Relaxed structures from a DFT study of these cases:
- HfCl4 adsorbed on a full inhibitor layer of (dimethylamino)trimethylsilane (bound by SiMe3(NMe2) + H* → SiC3H9* + C2H7N; 2.3 per nm²) on hydroxylated rutile SnO2(110), with 4.7 terminal OH and 4.7 bridging OH per nm²
- the reaction O-[C3H9Si]* + HfCl4 → O-HfCl3* + [C3H9Si]Cl at a full inhibitor layer of (dimethylamino)trimethylsilane (bound by SiMe3(NMe2) + H* → SiC3H9* + C2H7N; 2.3 per nm²) on hydroxylated rutile SnO2(110), with 4.7 terminal OH and 4.7 bridging OH per nm²
- the reaction O-H* + HfCl4 → O-HfCl3* + HCl at a full inhibitor layer of (dimethylamino)trimethylsilane (bound by SiMe3(NMe2) + H* → SiC3H9* + C2H7N; 2.3 per nm²) on hydroxylated rutile SnO2(110), with 4.7 terminal OH and 4.7 bridging OH per nm²
- HfCl4 adsorbed on a full inhibitor layer of (dimethylamino)trimethylsilane (bound by SiMe3(NMe2) + H* → SiC3H9* + C2H7N; 2.3 per nm²), less one molecule per cell, on hydroxylated rutile SnO2(110), with 4.7 terminal OH and 4.7 bridging OH per nm²
- the reaction O-H* + HfCl4 → O-HfCl3* + HCl at a full inhibitor layer of (dimethylamino)trimethylsilane (bound by SiMe3(NMe2) + H* → SiC3H9* + C2H7N; 2.3 per nm²), less one molecule per cell, on hydroxylated rutile SnO2(110), with 4.7 terminal OH and 4.7 bridging OH per nm²
- the reaction O-[C3H9Si]* + HfCl4 → O-HfCl3* + [C3H9Si]Cl at a full inhibitor layer of (dimethylamino)trimethylsilane (bound by SiMe3(NMe2) + H* → SiC3H9* + C2H7N; 2.3 per nm²), less one molecule per cell, on hydroxylated rutile SnO2(110), with 4.7 terminal OH and 4.7 bridging OH per nm²

They can include metastable forms and reference structures, such as a clean host or a free molecule. Learned potentials proposed many of the starting structures, and made any amorphous part.

A slab (C9Cl4H48HfO108Si3Sn48), relaxed in r2SCAN+rVV10 with the first 90 atoms held:
221
Lattice="11.7086 0 0 4.0184 10.9974 0 0 0 35" pbc="T T F"
H 0.828 0.143 6.003
H 3.453 1.976 6.006
H 6.062 3.806 6
H 8.692 5.643 6.003
H 11.317 7.475 6.007
H 13.927 9.304 6.001
O 2.922 1.295 6.444
O 5.537 3.125 6.444
O 8.164 4.962 6.444
O 10.786 6.794 6.445
O 13.402 8.622 6.445
O 4.319 10.459 6.444
H 6.565 1.755 6.693
H 9.187 3.588 6.692
H 11.807 5.422 6.694
H 2.718 7.256 6.695
H 5.341 9.089 6.694
H 7.963 10.921 6.693
O 7.095 1.01 7.107
O 9.716 2.843 7.107
O 12.337 4.676 7.109
O 3.249 6.51 7.108
O 5.871 8.343 7.108
O 8.492 10.176 7.108
O 9.669 0.12 8.24
O 12.29 1.953 8.241
O 3.202 3.786 8.242
O 5.824 5.619 8.24
O 8.445 7.452 8.241
O 11.066 9.284 8.242
Sn 2.659 1.777 8.392
Sn 5.279 3.61 8.392
Sn 7.901 5.443 8.391
Sn 10.522 7.275 8.392
Sn 13.143 9.109 8.392
Sn 4.056 10.942 8.392
Sn 8.5 1.793 8.464
Sn 11.122 3.626 8.466
Sn 2.034 5.459 8.466
Sn 4.655 7.292 8.465
Sn 7.277 9.125 8.466
Sn 9.898 10.958 8.466
O 4.719 1.633 8.638
O 7.339 3.466 8.635
O 9.961 5.299 8.638
O 12.582 7.132 8.639
O 3.494 8.965 8.635
O 6.116 10.798 8.637
O 7.262 0.776 9.745
O 9.883 2.609 9.745
O 12.504 4.442 9.746
O 3.417 6.274 9.745
O 6.038 8.107 9.745
O 8.659 9.94 9.746
O 11.658 0.071 10.449
O 2.571 1.904 10.45
O 5.192 3.738 10.449
O 7.813 5.571 10.449
O 10.434 7.403 10.45
O 13.055 9.236 10.45
Sn 1.314 0.911 11.747
O 5.114 1.058 11.712
Sn 3.936 2.744 11.747
O 7.735 2.891 11.712
Sn 6.556 4.577 11.747
O 10.356 4.724 11.713
Sn 9.178 6.41 11.747
O 12.977 6.557 11.713
Sn 11.799 8.243 11.747
O 3.89 8.39 11.713
Sn 14.42 10.076 11.748
O 6.511 10.223 11.714
Sn 7.173 0.905 11.802
Sn 9.794 2.737 11.802
Sn 12.415 4.57 11.802
Sn 3.328 6.403 11.802
Sn 5.949 8.236 11.802
Sn 8.57 10.069 11.802
O 9.226 0.759 11.857
O 11.847 2.592 11.857
O 2.76 4.425 11.857
O 5.381 6.258 11.858
O 8.002 8.091 11.858
O 10.623 9.924 11.857
O 2.657 1.782 13.054
O 5.278 3.615 13.054
O 7.899 5.448 13.054
O 10.52 7.281 13.055
O 13.141 9.114 13.055
O 4.054 10.947 13.054
O 9.743 2.811 13.847
O 3.277 6.477 13.848
O 8.52 10.143 13.849
O 7.12 0.976 13.85
O 12.363 4.643 13.85
O 5.897 8.308 13.851
O 9.641 0.165 15.043
O 12.262 2 15.043
O 3.175 3.831 15.043
O 5.795 5.666 15.044
O 8.417 7.496 15.044
O 11.037 9.331 15.044
Sn 11.694 0.021 15.097
Sn 2.606 1.854 15.099
Sn 5.228 3.687 15.097
Sn 7.848 5.52 15.1
Sn 10.47 7.352 15.098
Sn 13.09 9.186 15.099
Sn 5.84 0.013 15.162
O 4.664 1.7 15.188
Sn 8.467 1.847 15.152
O 7.288 3.534 15.195
Sn 11.083 3.679 15.159
O 9.906 5.365 15.19
Sn 13.711 5.514 15.153
O 12.53 7.199 15.195
Sn 4.616 7.345 15.162
O 3.44 9.031 15.189
Sn 7.245 9.179 15.153
O 6.064 10.865 15.195
O 12.454 4.522 16.45
O 7.211 0.857 16.452
O 9.832 2.674 16.457
O 3.365 6.34 16.46
O 5.989 8.187 16.451
O 8.608 10.005 16.461
O 11.611 0.145 17.151
O 2.51 1.99 17.155
O 5.145 3.812 17.152
O 7.75 5.657 17.158
O 10.387 7.477 17.153
O 12.992 9.32 17.155
O 5.046 1.116 18.223
O 10.287 4.78 18.225
O 3.822 8.447 18.221
O 7.701 2.964 18.297
O 12.941 6.629 18.298
O 6.476 10.295 18.297
Sn 1.281 0.963 18.432
Sn 3.901 2.798 18.428
Sn 6.521 4.629 18.435
Sn 9.144 6.462 18.43
Sn 11.763 8.296 18.435
Sn 14.385 10.128 18.426
Sn 7.114 0.985 18.498
Sn 9.748 2.805 18.528
Sn 12.357 4.649 18.495
Sn 3.279 6.475 18.536
Sn 5.891 8.314 18.496
Sn 8.522 10.14 18.537
O 9.191 0.802 18.67
O 11.823 2.634 18.661
O 2.727 4.471 18.673
O 5.354 6.3 18.67
O 7.969 8.135 18.676
O 10.596 9.967 18.671
O 2.681 1.757 19.795
O 5.315 3.568 19.78
O 7.925 5.419 19.799
O 10.555 7.235 19.783
O 13.167 9.086 19.794
O 4.091 10.9 19.778
H 3.21 1.026 20.217
H 5.85 2.793 20.167
H 8.447 4.689 20.226
H 11.089 6.461 20.169
H 13.697 8.354 20.215
H 4.626 10.124 20.163
O 6.737 1.454 20.424
O 11.978 5.104 20.421
O 5.513 8.779 20.421
O 9.565 3.282 20.477
O 3.083 6.983 20.48
O 8.327 10.647 20.48
H 11.338 4.45 20.744
H 6.102 0.802 20.763
H 4.879 8.126 20.759
H 8.672 0.384 21.506
H 2.307 4.082 21.503
H 7.525 7.754 21.49
H 10.423 0.366 21.787
H 4.046 4.188 21.827
H 9.251 7.832 21.886
Si 9.539 2.659 22.018
Si 2.993 6.406 22.039
Si 8.229 10.072 22.039
C 9.475 0.803 22.11
C 3.062 4.55 22.134
C 8.262 8.216 22.145
H 12.012 2.8 22.315
H 12.253 6.704 22.327
H 5.79 10.458 22.281
H 7.152 3.146 22.381
H 5.415 6.747 22.577
H 10.654 10.355 22.576
H 2.689 0.908 22.734
H 13.122 8.204 22.699
H 8.141 4.548 22.824
C 13.149 7.114 22.797
C 6.687 10.812 22.791
C 11.138 3.166 22.862
C 8.081 3.456 22.865
H 5.735 0.815 23.016
H 11.254 4.246 22.984
C 4.459 7.082 22.989
H 4.474 8.175 23.028
C 9.709 10.72 22.986
H 9.307 0.509 23.152
H 2.89 4.229 23.165
H 8.041 7.909 23.172
H 6.602 10.542 23.846
H 11.176 2.698 23.851
H 8.022 3.168 23.918
H 13.106 6.882 23.864
H 4.409 6.724 24.022
H 9.651 10.371 24.022
Cl 9.947 6.19 24.895
Cl 13.174 4.448 25.869
Cl 9.832 2.715 26.441
Hf 10.944 4.735 26.374
Cl 10.811 5.666 28.471

A slab (C9Cl4H48HfO108Si3Sn48), relaxed in r2SCAN+rVV10 with the first 90 atoms held:
221
Lattice="11.7086 0 0 4.0184 10.9974 0 0 0 35" pbc="T T F"
H 0.828 0.143 6.003
H 3.453 1.976 6.006
H 6.062 3.806 6
H 8.692 5.643 6.003
H 11.317 7.475 6.007
H 13.927 9.304 6.001
O 2.922 1.295 6.444
O 5.537 3.125 6.444
O 8.164 4.962 6.444
O 10.786 6.794 6.445
O 13.402 8.622 6.445
O 4.319 10.459 6.444
H 6.565 1.755 6.693
H 9.187 3.588 6.692
H 11.807 5.422 6.694
H 2.718 7.256 6.695
H 5.341 9.089 6.694
H 7.963 10.921 6.693
O 7.095 1.01 7.107
O 9.716 2.843 7.107
O 12.337 4.676 7.109
O 3.249 6.51 7.108
O 5.871 8.343 7.108
O 8.492 10.176 7.108
O 9.669 0.12 8.24
O 12.29 1.953 8.241
O 3.202 3.786 8.242
O 5.824 5.619 8.24
O 8.445 7.452 8.241
O 11.066 9.284 8.242
Sn 2.659 1.777 8.392
Sn 5.279 3.61 8.392
Sn 7.901 5.443 8.391
Sn 10.522 7.275 8.392
Sn 13.143 9.109 8.392
Sn 4.056 10.942 8.392
Sn 8.5 1.793 8.464
Sn 11.122 3.626 8.466
Sn 2.034 5.459 8.466
Sn 4.655 7.292 8.465
Sn 7.277 9.125 8.466
Sn 9.898 10.958 8.466
O 4.719 1.633 8.638
O 7.339 3.466 8.635
O 9.961 5.299 8.638
O 12.582 7.132 8.639
O 3.494 8.965 8.635
O 6.116 10.798 8.637
O 7.262 0.776 9.745
O 9.883 2.609 9.745
O 12.504 4.442 9.746
O 3.417 6.274 9.745
O 6.038 8.107 9.745
O 8.659 9.94 9.746
O 11.658 0.071 10.449
O 2.571 1.904 10.45
O 5.192 3.738 10.449
O 7.813 5.571 10.449
O 10.434 7.403 10.45
O 13.055 9.236 10.45
Sn 1.314 0.911 11.747
O 5.114 1.058 11.712
Sn 3.936 2.744 11.747
O 7.735 2.891 11.712
Sn 6.556 4.577 11.747
O 10.356 4.724 11.713
Sn 9.178 6.41 11.747
O 12.977 6.557 11.713
Sn 11.799 8.243 11.747
O 3.89 8.39 11.713
Sn 14.42 10.076 11.748
O 6.511 10.223 11.714
Sn 7.173 0.905 11.802
Sn 9.794 2.737 11.802
Sn 12.415 4.57 11.802
Sn 3.328 6.403 11.802
Sn 5.949 8.236 11.802
Sn 8.57 10.069 11.802
O 9.226 0.759 11.857
O 11.847 2.592 11.857
O 2.76 4.425 11.857
O 5.381 6.258 11.858
O 8.002 8.091 11.858
O 10.623 9.924 11.857
O 2.657 1.782 13.054
O 5.278 3.615 13.054
O 7.899 5.448 13.054
O 10.52 7.281 13.055
O 13.141 9.114 13.055
O 4.054 10.947 13.054
O 9.744 2.81 13.849
O 3.278 6.476 13.849
O 8.521 10.142 13.849
O 7.121 0.976 13.851
O 12.364 4.642 13.851
O 5.897 8.308 13.851
O 9.641 0.165 15.044
O 12.262 2 15.044
O 3.175 3.831 15.044
O 5.795 5.666 15.045
O 8.418 7.497 15.044
O 11.037 9.331 15.045
Sn 11.694 0.021 15.098
Sn 2.606 1.855 15.1
Sn 5.228 3.687 15.098
Sn 7.848 5.521 15.1
Sn 10.47 7.353 15.099
Sn 13.09 9.186 15.1
Sn 5.84 0.014 15.163
O 4.664 1.701 15.19
Sn 8.467 1.848 15.154
O 7.287 3.535 15.197
Sn 11.083 3.68 15.161
O 9.906 5.367 15.191
Sn 13.71 5.514 15.155
O 12.529 7.2 15.196
Sn 4.616 7.346 15.162
O 3.439 9.033 15.19
Sn 7.244 9.18 15.155
O 6.063 10.866 15.196
O 7.211 0.858 16.453
O 9.832 2.675 16.459
O 12.453 4.524 16.452
O 3.366 6.341 16.46
O 5.987 8.188 16.452
O 8.608 10.006 16.461
O 11.611 0.146 17.153
O 2.51 1.99 17.157
O 5.146 3.811 17.154
O 7.752 5.656 17.16
O 10.387 7.477 17.155
O 12.993 9.321 17.158
O 5.047 1.114 18.224
O 10.288 4.779 18.227
O 3.823 8.446 18.221
O 7.702 2.962 18.297
O 12.943 6.628 18.297
O 6.477 10.294 18.294
Sn 1.282 0.962 18.433
Sn 3.902 2.796 18.43
Sn 6.523 4.628 18.435
Sn 9.145 6.461 18.431
Sn 11.765 8.295 18.436
Sn 14.387 10.127 18.428
Sn 7.115 0.984 18.501
Sn 9.749 2.804 18.533
Sn 12.358 4.649 18.499
Sn 3.281 6.473 18.537
Sn 5.891 8.315 18.498
Sn 8.523 10.138 18.537
O 9.193 0.801 18.672
O 11.824 2.634 18.666
O 2.727 4.469 18.672
O 5.356 6.3 18.67
O 7.969 8.134 18.673
O 10.598 9.966 18.672
O 2.682 1.754 19.796
O 5.316 3.568 19.781
O 7.925 5.417 19.799
O 10.557 7.235 19.784
O 13.168 9.085 19.796
O 4.092 10.9 19.78
H 3.208 1.024 20.223
H 5.85 2.795 20.171
H 8.447 4.689 20.23
H 11.09 6.464 20.173
H 13.694 8.354 20.222
H 4.627 10.126 20.166
O 6.74 1.453 20.428
O 11.983 5.111 20.426
O 5.516 8.785 20.422
O 9.561 3.283 20.482
O 3.087 6.974 20.481
O 8.328 10.636 20.482
H 6.11 0.799 20.771
H 11.348 4.455 20.759
H 4.889 8.13 20.768
H 8.652 0.389 21.528
H 2.27 4.076 21.499
H 7.487 7.743 21.464
H 10.409 0.37 21.767
H 4.014 4.136 21.814
H 9.213 7.769 21.873
Si 9.532 2.663 22.023
Si 3.023 6.383 22.035
Si 8.252 10.04 22.034
C 9.469 0.805 22.114
C 3.041 4.525 22.124
C 8.233 8.181 22.126
H 5.828 10.482 22.331
H 12.005 2.781 22.356
H 7.14 3.149 22.4
H 12.297 6.753 22.369
H 5.464 6.627 22.513
H 10.695 10.232 22.501
H 13.217 8.223 22.734
H 2.77 0.906 22.776
H 8.134 4.556 22.817
C 13.214 7.132 22.825
C 6.745 10.811 22.825
C 11.126 3.17 22.879
C 8.074 3.464 22.87
H 5.848 0.712 23.013
H 11.253 4.252 22.98
C 4.535 6.998 22.956
H 4.599 8.089 23.011
C 9.778 10.621 22.954
H 7.995 7.876 23.149
H 9.326 0.508 23.158
H 2.866 4.21 23.158
H 11.14 2.726 23.88
H 8.028 3.189 23.928
H 13.181 6.896 23.892
H 6.675 10.534 23.88
H 4.5 6.625 23.985
H 9.743 10.243 23.98
Cl 10.015 6.314 24.82
Cl 13.18 4.495 25.864
Hf 10.968 4.902 26.368
Cl 9.782 2.931 26.533
Cl 10.892 5.949 28.412

A slab (C9H48O108Si3Sn48), relaxed in r2SCAN+rVV10 with the first 90 atoms held:
216
Lattice="11.7086 0 0 4.0184 10.9974 0 0 0 32.5" pbc="T T F"
H 0.828 0.143 6.004
H 3.453 1.976 6.006
H 6.062 3.806 6
H 8.692 5.643 6.003
H 11.317 7.475 6.007
H 13.927 9.304 6.001
O 2.922 1.295 6.444
O 5.537 3.125 6.444
O 8.164 4.962 6.444
O 10.786 6.794 6.445
O 13.402 8.622 6.445
O 4.319 10.459 6.444
H 6.565 1.755 6.693
H 9.187 3.588 6.692
H 11.807 5.422 6.694
H 2.718 7.256 6.695
H 5.341 9.089 6.694
H 7.963 10.921 6.693
O 7.095 1.01 7.107
O 9.716 2.843 7.107
O 12.337 4.676 7.109
O 3.249 6.51 7.108
O 5.871 8.343 7.108
O 8.492 10.176 7.108
O 9.669 0.12 8.24
O 12.29 1.953 8.241
O 3.202 3.786 8.242
O 5.824 5.619 8.24
O 8.445 7.452 8.241
O 11.066 9.284 8.242
Sn 2.659 1.777 8.392
Sn 5.279 3.61 8.392
Sn 7.901 5.443 8.391
Sn 10.522 7.275 8.392
Sn 13.143 9.109 8.392
Sn 4.056 10.942 8.392
Sn 8.5 1.793 8.464
Sn 11.122 3.626 8.466
Sn 2.034 5.459 8.466
Sn 4.655 7.292 8.465
Sn 7.277 9.125 8.466
Sn 9.898 10.958 8.466
O 4.719 1.633 8.638
O 7.339 3.466 8.635
O 9.961 5.299 8.638
O 12.582 7.132 8.639
O 3.494 8.965 8.635
O 6.116 10.798 8.637
O 7.262 0.776 9.745
O 9.883 2.609 9.745
O 12.504 4.442 9.746
O 3.417 6.274 9.745
O 6.038 8.107 9.745
O 8.659 9.94 9.746
O 11.658 0.071 10.449
O 2.571 1.904 10.45
O 5.192 3.738 10.449
O 7.813 5.571 10.449
O 10.434 7.403 10.45
O 13.055 9.236 10.45
Sn 1.314 0.911 11.747
O 5.114 1.058 11.712
Sn 3.936 2.744 11.747
O 7.735 2.891 11.712
Sn 6.556 4.577 11.747
O 10.356 4.724 11.713
Sn 9.178 6.41 11.747
O 12.977 6.557 11.713
Sn 11.799 8.243 11.747
O 3.89 8.39 11.713
Sn 14.42 10.076 11.748
O 6.511 10.223 11.714
Sn 7.173 0.905 11.802
Sn 9.794 2.737 11.802
Sn 12.415 4.57 11.802
Sn 3.328 6.403 11.802
Sn 5.949 8.236 11.802
Sn 8.57 10.069 11.803
O 9.226 0.759 11.857
O 11.847 2.592 11.857
O 2.76 4.425 11.858
O 5.381 6.258 11.858
O 8.002 8.091 11.858
O 10.623 9.924 11.857
O 2.657 1.782 13.054
O 5.278 3.615 13.054
O 7.899 5.448 13.054
O 10.52 7.281 13.055
O 13.141 9.114 13.055
O 4.054 10.947 13.054
O 9.744 2.81 13.849
O 3.278 6.476 13.849
O 8.52 10.142 13.849
O 7.121 0.976 13.852
O 12.364 4.642 13.852
O 5.897 8.307 13.852
O 9.641 0.165 15.044
O 12.261 2 15.044
O 3.175 3.831 15.044
O 5.795 5.666 15.044
O 8.417 7.497 15.044
O 11.038 9.332 15.044
Sn 11.694 0.022 15.099
Sn 2.605 1.855 15.1
Sn 5.228 3.688 15.098
Sn 7.848 5.521 15.1
Sn 10.47 7.353 15.098
Sn 13.09 9.187 15.1
Sn 5.84 0.014 15.163
O 4.663 1.701 15.192
Sn 8.468 1.849 15.155
O 7.287 3.535 15.198
Sn 11.082 3.68 15.163
O 9.906 5.367 15.192
Sn 13.71 5.514 15.155
O 12.529 7.201 15.198
Sn 4.616 7.346 15.162
O 3.439 9.033 15.192
Sn 7.244 9.18 15.155
O 6.063 10.866 15.198
O 7.211 0.857 16.452
O 9.832 2.675 16.461
O 12.453 4.523 16.453
O 3.365 6.341 16.461
O 5.987 8.188 16.453
O 8.607 10.007 16.461
O 11.611 0.146 17.154
O 2.509 1.991 17.158
O 5.145 3.812 17.154
O 7.751 5.657 17.158
O 10.387 7.477 17.154
O 12.993 9.323 17.159
O 5.047 1.115 18.225
O 10.289 4.781 18.224
O 3.823 8.447 18.225
O 7.7 2.963 18.296
O 12.943 6.629 18.296
O 6.476 10.295 18.296
Sn 1.28 0.964 18.435
Sn 3.902 2.797 18.43
Sn 6.523 4.629 18.435
Sn 9.144 6.462 18.43
Sn 11.765 8.295 18.435
Sn 14.386 10.128 18.43
Sn 7.116 0.983 18.499
Sn 9.746 2.808 18.537
Sn 12.358 4.649 18.499
Sn 3.28 6.473 18.537
Sn 5.892 8.315 18.499
Sn 8.523 10.139 18.538
O 9.194 0.804 18.674
O 11.821 2.634 18.67
O 2.728 4.47 18.674
O 5.355 6.3 18.67
O 7.97 8.136 18.674
O 10.597 9.966 18.672
O 2.682 1.755 19.797
O 5.316 3.568 19.782
O 7.924 5.421 19.797
O 10.558 7.234 19.782
O 13.166 9.087 19.797
O 4.092 10.9 19.782
H 3.208 1.024 20.223
H 5.85 2.795 20.169
H 8.45 4.691 20.223
H 11.092 6.461 20.169
H 13.692 8.357 20.224
H 4.625 10.128 20.17
O 6.747 1.447 20.425
O 11.987 5.113 20.425
O 5.521 8.778 20.425
O 9.552 3.306 20.483
O 3.085 6.972 20.483
O 8.326 10.639 20.483
H 6.119 0.793 20.77
H 11.357 4.459 20.768
H 4.891 8.123 20.768
H 8.728 0.407 21.522
H 2.243 4.076 21.532
H 7.495 7.744 21.535
H 10.474 0.472 21.822
H 3.995 4.13 21.799
H 9.246 7.808 21.805
Si 9.48 2.72 22.038
Si 3.017 6.383 22.038
Si 8.255 10.055 22.039
C 9.504 0.862 22.138
C 3.033 4.524 22.134
C 8.281 8.197 22.138
H 7.048 3.115 22.325
H 12.296 6.792 22.325
H 5.822 10.442 22.326
H 11.918 2.971 22.523
H 5.458 6.623 22.513
H 10.693 10.312 22.527
H 2.729 0.891 22.765
C 7.956 3.464 22.82
H 7.979 4.557 22.767
C 13.206 7.131 22.825
H 13.236 8.224 22.78
C 6.729 10.795 22.821
H 5.8 0.778 23.003
C 10.988 3.345 22.961
H 11.05 4.436 23.003
C 4.53 6.998 22.956
H 4.597 8.089 23.003
C 9.761 10.684 22.962
H 9.339 0.553 23.175
H 2.886 4.215 23.174
H 8.135 7.887 23.178
H 7.887 3.19 23.877
H 13.134 6.849 23.879
H 6.663 10.523 23.878
H 10.951 2.983 23.993
H 4.498 6.633 23.987
H 9.724 10.324 23.995

A slab (C9H48O108Si3Sn48), relaxed in r2SCAN+rVV10 with the first 90 atoms held:
216
Lattice="11.7086 0 0 4.0184 10.9974 0 0 0 32.5" pbc="T T F"
H 0.828 0.143 6.004
H 3.453 1.976 6.006
H 6.062 3.806 6
H 8.692 5.643 6.003
H 11.317 7.475 6.007
H 13.927 9.304 6.001
O 2.922 1.295 6.444
O 5.537 3.125 6.444
O 8.164 4.962 6.444
O 10.786 6.794 6.445
O 13.402 8.622 6.445
O 4.319 10.459 6.444
H 6.565 1.755 6.693
H 9.187 3.588 6.692
H 11.807 5.422 6.694
H 2.718 7.256 6.695
H 5.341 9.089 6.694
H 7.963 10.921 6.693
O 7.095 1.01 7.107
O 9.716 2.843 7.107
O 12.337 4.676 7.109
O 3.249 6.51 7.108
O 5.871 8.343 7.108
O 8.492 10.176 7.108
O 9.669 0.12 8.24
O 12.29 1.953 8.241
O 3.202 3.786 8.242
O 5.824 5.619 8.24
O 8.445 7.452 8.241
O 11.066 9.284 8.242
Sn 2.659 1.777 8.392
Sn 5.279 3.61 8.392
Sn 7.901 5.443 8.391
Sn 10.522 7.275 8.392
Sn 13.143 9.109 8.392
Sn 4.056 10.942 8.392
Sn 8.5 1.793 8.464
Sn 11.122 3.626 8.466
Sn 2.034 5.459 8.466
Sn 4.655 7.292 8.465
Sn 7.277 9.125 8.466
Sn 9.898 10.958 8.466
O 4.719 1.633 8.638
O 7.339 3.466 8.635
O 9.961 5.299 8.638
O 12.582 7.132 8.639
O 3.494 8.965 8.635
O 6.116 10.798 8.637
O 7.262 0.776 9.745
O 9.883 2.609 9.745
O 12.504 4.442 9.746
O 3.417 6.274 9.745
O 6.038 8.107 9.745
O 8.659 9.94 9.746
O 11.658 0.071 10.449
O 2.571 1.904 10.45
O 5.192 3.738 10.449
O 7.813 5.571 10.449
O 10.434 7.403 10.45
O 13.055 9.236 10.45
Sn 1.314 0.911 11.747
O 5.114 1.058 11.712
Sn 3.936 2.744 11.747
O 7.735 2.891 11.712
Sn 6.556 4.577 11.747
O 10.356 4.724 11.713
Sn 9.178 6.41 11.747
O 12.977 6.557 11.713
Sn 11.799 8.243 11.747
O 3.89 8.39 11.713
Sn 14.42 10.076 11.748
O 6.511 10.223 11.714
Sn 7.173 0.905 11.802
Sn 9.794 2.737 11.802
Sn 12.415 4.57 11.802
Sn 3.328 6.403 11.802
Sn 5.949 8.236 11.802
Sn 8.57 10.069 11.803
O 9.226 0.759 11.857
O 11.847 2.592 11.857
O 2.76 4.425 11.858
O 5.381 6.258 11.858
O 8.002 8.091 11.858
O 10.623 9.924 11.857
O 2.657 1.782 13.054
O 5.278 3.615 13.054
O 7.899 5.448 13.054
O 10.52 7.281 13.055
O 13.141 9.114 13.055
O 4.054 10.947 13.054
O 9.743 2.811 13.848
O 3.277 6.477 13.848
O 8.52 10.143 13.848
O 7.12 0.977 13.85
O 12.363 4.642 13.851
O 5.896 8.308 13.851
O 9.641 0.165 15.044
O 12.261 2 15.044
O 3.175 3.831 15.043
O 5.795 5.666 15.044
O 8.417 7.496 15.044
O 11.037 9.332 15.044
Sn 11.694 0.021 15.097
Sn 2.605 1.854 15.099
Sn 5.228 3.687 15.097
Sn 7.848 5.52 15.1
Sn 10.47 7.353 15.098
Sn 13.09 9.186 15.1
Sn 5.84 0.013 15.162
O 4.664 1.7 15.189
Sn 8.468 1.848 15.152
O 7.288 3.533 15.195
Sn 11.082 3.679 15.161
O 9.906 5.366 15.189
Sn 13.711 5.514 15.153
O 12.53 7.199 15.195
Sn 4.616 7.345 15.162
O 3.44 9.031 15.189
Sn 7.244 9.179 15.153
O 6.064 10.865 15.195
O 7.212 0.856 16.451
O 9.831 2.674 16.459
O 12.454 4.522 16.451
O 3.365 6.34 16.46
O 5.988 8.188 16.451
O 8.607 10.006 16.46
O 11.611 0.145 17.152
O 2.508 1.99 17.156
O 5.145 3.811 17.152
O 7.75 5.656 17.157
O 10.387 7.477 17.152
O 12.993 9.322 17.156
O 5.045 1.115 18.222
O 10.288 4.781 18.222
O 3.821 8.447 18.222
O 7.7 2.964 18.299
O 12.942 6.629 18.298
O 6.476 10.295 18.298
Sn 1.279 0.963 18.434
Sn 3.901 2.797 18.427
Sn 6.521 4.629 18.435
Sn 9.143 6.463 18.428
Sn 11.764 8.295 18.434
Sn 14.386 10.129 18.427
Sn 7.115 0.983 18.496
Sn 9.746 2.808 18.534
Sn 12.357 4.649 18.496
Sn 3.279 6.474 18.535
Sn 5.891 8.315 18.496
Sn 8.522 10.14 18.535
O 9.193 0.804 18.673
O 11.821 2.634 18.666
O 2.727 4.47 18.674
O 5.354 6.3 18.667
O 7.969 8.136 18.674
O 10.597 9.966 18.667
O 2.682 1.756 19.795
O 5.315 3.567 19.78
O 7.924 5.422 19.796
O 10.557 7.233 19.781
O 13.167 9.087 19.795
O 4.091 10.899 19.78
H 3.209 1.026 20.219
H 5.849 2.79 20.164
H 8.451 4.692 20.22
H 11.091 6.457 20.165
H 13.695 8.357 20.217
H 4.625 10.123 20.164
O 6.734 1.444 20.421
O 11.979 5.107 20.422
O 5.512 8.775 20.421
O 9.559 3.307 20.481
O 3.089 6.978 20.48
O 8.334 10.641 20.48
H 6.095 0.792 20.751
H 11.34 4.455 20.752
H 4.873 8.124 20.753
H 8.728 0.412 21.508
H 2.278 4.083 21.516
H 7.509 7.747 21.512
H 10.47 0.475 21.827
H 4.018 4.164 21.836
H 9.251 7.816 21.83
Si 9.475 2.722 22.036
Si 3 6.4 22.039
Si 8.248 10.059 22.037
C 9.496 0.865 22.133
C 3.041 4.544 22.141
C 8.276 8.202 22.137
H 7.043 3.136 22.283
H 12.27 6.77 22.291
H 5.815 10.461 22.285
H 11.907 2.976 22.543
H 5.427 6.693 22.561
H 10.678 10.322 22.55
H 13.179 8.224 22.738
H 2.725 0.895 22.763
C 7.944 3.465 22.805
H 7.979 4.559 22.775
C 13.167 7.131 22.797
C 6.714 10.799 22.802
H 5.777 0.788 23.007
C 10.971 3.349 22.97
H 11.031 4.44 23.008
C 4.482 7.052 22.979
H 4.522 8.144 23.014
C 9.741 10.694 22.973
H 9.32 0.554 23.167
H 2.866 4.233 23.176
H 8.101 7.891 23.171
H 7.851 3.169 23.853
H 13.088 6.862 23.853
H 6.625 10.511 23.852
H 10.924 2.992 24.003
H 4.433 6.698 24.013
H 9.691 10.34 24.007
